{"compound": "tetragonal CsGaP", "space_group": "P42/mcm, no. 132", "method": "DFT-r2SCAN", "calculated bandgap [eV]": 0.74}